| Crystal | Symmetry | Functional | Result |
|---|---|---|---|
| KAg5Cl6 | No. 12 | HSE06 | calculated Eg^dir 2.97 eV; calculated band-gap energy (incl. SOC) 2.92 eV |
| Sr2CaPd3Pt6 | No. 166 | r²SCAN | mean atomic volume 19.0 Å³ per atom |
| Sc2ZrPd3 | Cmmm | r²SCAN | bandwidth of hyperbolic dispersion 0.00 eV; interband ε2 averaged over 800–2500 nm 19 |
| K2Hg2TeO6 | No. 12 | r²SCAN | calculated minimum direct band gap with spin-orbit coupling 1.00 eV |
| Ra2Cu2VF12 | No. 2 | r2SCAN+U | magnitude of ms(Cu) with SOC 0.76 μB; magnitude of ms(V) with SOC 0.79 μB |
| Na3PaGe2S6 | No. 12 | r²SCAN | mean atoms-in-molecules (AIM) basin volume for Na 9.4 Å3; mean atoms-in-molecules (AIM) basin volume for Pa 18.8 Å3; mean atoms-in-molecules (AIM) basin volume for Ge 17.0 Å3; mean atoms-in-molecules (AIM) basin volume for S 30.5 Å3 |
| Cu2Al3 | No. 164 | r²SCAN | G 65.3 GPa; modulus of elasticity 165 GPa; Poisson ratio 0.27; ρ 4.75 g/cm3; bulk modulus 118 GPa; universal elastic anisotropy index 1.1 |
| Zn7Mo6O24 | No. 2 | r2SCAN+U | mean atoms-in-molecules (AIM) basin volume for Zn 9.5 Å3; mean atoms-in-molecules (AIM) basin volume for Mo 11.3 Å3; mean atoms-in-molecules (AIM) basin volume for O 15.3 Å3 |
| Fr2TlScBr6 | No. 225 | r2SCAN+rVV10 | effective mass of electrons 5.60 m₀ |
| La2MgHfO6 | No. 14 | HSE06 | calculated Eg^dir 6.18 eV; calculated band-gap energy (incl. SOC) 6.16 eV; calculated minimum direct band gap with spin-orbit coupling 6.17 eV |
| K2NiF6 (potassium hexafluoronickelate(IV)) | No. 225 | r2SCAN+U | EFG Vzz (K) 0.00 ×10²¹ V/m²; EFG Vzz (Ni) 0.00 ×10²¹ V/m²; EFG Vzz (F) 21.2 ×10²¹ V/m²; F quadrupolar asymmetry parameter ηQ 0.00 |
| FeSeO4 (iron(II) selenate) | No. 63 | r2SCAN+U shifted to the HSE06 gap | calculated onset–gap separation (E_onset − E_gap) 0.87 eV; photon energy at which the direct absorption coefficient reaches 10 μm⁻¹ 5.13 eV; direct-transition absorption coefficient α(589 nm) 0.00 per μm; maximum theoretical PV efficiency for a 0.5-micrometer-thick absorber (direct absorption only) 2.1 % |